Calculated properties

[r²SCAN + spin-orbit coupling] C24H36N2O4S2 (P-1): valence spin splitting = 0.00 meV, valence spin splitting coefficient α = 0.00 eV Å, conduction spin splitting = 0.00 meV, conduction spin splitting coefficient α = 0.00 eV Å
[r²SCAN + spin-orbit coupling] Bi1 Cs1 O6 Te1 (P312, #149): valence spin splitting = 0.00 meV, conduction spin splitting = 0.00 meV
[r²SCAN + spin-orbit coupling] B2 Li3 Lu1 O6 (P2₁/c, #14): valence spin splitting = 0.00 meV, valence spin splitting coefficient α = 0.00 eV Å, conduction spin splitting = 0.00 meV, conduction spin splitting coefficient α = 0.00 eV Å
[r²SCAN + spin-orbit coupling] Ca1 Mg1 P1 Sb1 Sr1 (Cmc2₁, #36): valence spin splitting = 27 meV, valence spin splitting coefficient α = 0.68 eV Å, conduction spin splitting = 0.00 meV
[r²SCAN + spin-orbit coupling] Ir1 O6 Sc3 (R3̄, #148): valence spin splitting = 0.00 meV, valence spin splitting coefficient α = 0.00 eV Å, conduction spin splitting = 0.00 meV, conduction spin splitting coefficient α = 0.00 eV Å
[r²SCAN + spin-orbit coupling] C₁₃H₁₂O₂ (P1̄, #2): valence spin splitting = 0.00 meV, valence spin splitting coefficient α = 0.00 eV Å, conduction spin splitting = 0.00 meV, conduction spin splitting coefficient α = 0.00 eV Å
[r²SCAN + spin-orbit coupling] Ca3 Cl3 N1 (P2₁/m, #11): valence spin splitting = 0.00 meV, valence spin splitting coefficient α = 0.00 eV Å, conduction spin splitting = 0.00 meV, conduction spin splitting coefficient α = 0.00 eV Å
[r²SCAN + spin-orbit coupling] Ba4 Cd1 O12 Re2 (R3m, #160): valence spin splitting = 0.00 meV, valence spin splitting coefficient α = 0.07 eV Å, conduction spin splitting = 11 meV, conduction spin splitting coefficient α = 0.11 eV Å
[r²SCAN + spin-orbit coupling] C8H10N4OS2 (P21): valence spin splitting = 0.00 meV, conduction spin splitting = 0.00 meV
[r²SCAN + spin-orbit coupling] elemental selenium (Se) (P3₂21, #154): valence spin splitting = 210 meV, conduction spin splitting = 21 meV, conduction spin splitting coefficient α = 0.22 eV Å
[r²SCAN + spin-orbit coupling] Ag3 Cl8 Pa1 (C222, #21): valence spin splitting = 7 meV, conduction spin splitting = 0.00 meV
[r²SCAN + spin-orbit coupling] Cs1 In3 (I4̄m2, #119): valence spin splitting = 57 meV, conduction spin splitting = 27 meV